Computed values

Q: What does DFT-r2SCAN give for manganese(II) selenide (space group #194)?
A: The largest single-site spin moment (m$_{max}$) is 4.218 Bohr magnetons.

Q: What does DFT-r2SCAN give for cubic perovskite rubidium manganese trifluoride (space group #221) (uniaxially strained by +3% along [110], zero transverse strain)?
A: The largest single-site spin moment (m$_{max}$) is 4.558 Bohr magnetons.

Q: What does PBE0 give for LaBi2FeO6 (space group R3) (at 10 GPa)?
A: The largest single-site spin moment (m$_{max}$) is 4.176 Bohr magnetons.

Q: What does DFT-r2SCAN give for a sheet of CdMnCl4 (+1.2% biaxial strain in its plane)?
A: The largest single-site spin moment (m$_{max}$) is 4.528 Bohr magnetons.

Task: estimate the HSE03 result for Rb4MoS4 (space group P-43m).
Answer: largest single-site spin moment (m$_{max}$) 1.530 Bohr magnetons

Q: What does DFT-PBE give for Hf$_{7}$Fe$_{3}$B$_{2}$C$_{6}$ (space group #191)?
A: The largest single-site spin moment (m$_{max}$) is 1.770 Bohr magnetons.

Q: What does DFT-PBE give for CsCaMn4As4 (space group P4/mmm)?
A: The largest single-site spin moment (m$_{max}$) is 3.210 Bohr magnetons.

Q: What does DFT-PBE give for Mn2SeTe (space group P2/m) (+3% uniaxial strain along [001], other dimensions held)?
A: The largest single-site spin moment (m$_{max}$) is 4.100 Bohr magnetons, the E$_{strain}$ is 5.610 meV/atom and the longitudinal stress in uniaxial tension (+) or compression (−) is 2.969 GPa.

Task: estimate the PBE+U result for Li2MnNiO3 (space group P212121).
Answer: largest single-site spin moment (m$_{max}$) 4.490 Bohr magnetons

Task: estimate the r2SCAN+rVV10 result for chromium dibromide (space group #12) (under 6 GPa) (remark: not the ground state).
Answer: largest single-site spin moment (m$_{max}$) 3.501 Bohr magnetons

Q: What does PBE+U give for Sr$_{4}$LaMn$_{5}$O$_{15}$ (space group #12)?
A: The largest single-site spin moment (m$_{max}$) is 3.310 Bohr magnetons.

Q: What does TPSS give for HfVTi$_{2}$O$_{8}$ (space group #65)?
A: The largest single-site spin moment (m$_{max}$) is 0.047 Bohr magnetons.

Q: What does DFT-PBE give for PbNiSn (space group I41/acd)?
A: The largest single-site spin moment (m$_{max}$) is 0.000 Bohr magnetons.

Q: What does DFT-PBE give for Ba$_{4}$Ca$_{3}$Mg$_{13}$Ni$_{4}$ (space group #83)?
A: The largest single-site spin moment (m$_{max}$) is 0.000 Bohr magnetons.

Q: What does DFT-HSE06 give for a sheet of Fe2AsCl?
A: The largest single-site spin moment (m$_{max}$) is 3.019 Bohr magnetons.

Q: What does DFT-PBEsol give for GeCo (space group #221) (↑↓↑↓ spin stacking of (111) planes)?
A: The largest single-site spin moment (m$_{max}$) is 0.000 Bohr magnetons.

Task: estimate the DFT-r2SCAN result for Cu$_{2}$FeF$_{4}$ (space group #91).
Answer: largest single-site spin moment (m$_{max}$) 3.690 Bohr magnetons

Q: What does PBE+U give for KCrAsO$_{4}$ (space group #33)?
A: The largest single-site spin moment (m$_{max}$) is 3.720 Bohr magnetons.

Task: estimate the DFT-HSE06 result for MoTiTe$_{4}$ (space group #123) ((001) plane strained biaxially by +0.75%).
Answer: largest single-site spin moment (m$_{max}$) 1.905 Bohr magnetons

Q: What does DFT-r2SCAN give for MgCo$_{2}$O$_{3}$ (space group #156) (under 16 GPa)?
A: The largest single-site spin moment (m$_{max}$) is 2.544 Bohr magnetons.

Task: estimate the DFT (LDA) result for FeS (space group I-4m2).
Answer: largest single-site spin moment (m$_{max}$) 0.000 Bohr magnetons
In the lab, FeS (hexagonal) shows an ordered moment of 4 μB (for Fe, neutron diffraction).

Q: What does DFT-PBE give for Sc$_{4}$FeAu$_{9}$Si$_{7}$ (space group #174)?
A: The largest single-site spin moment (m$_{max}$) is 3.200 Bohr magnetons.

Q: What does DFT-r2SCAN give for Mn$_{2}$Ga$_{2}$O$_{5}$ (space group #46)?
A: The largest single-site spin moment (m$_{max}$) is 4.510 Bohr magnetons.

Q: What does DFT-PBE give for Co$_{3}$Al$_{2}$C (space group #212)?
A: The largest single-site spin moment (m$_{max}$) is 0.000 Bohr magnetons.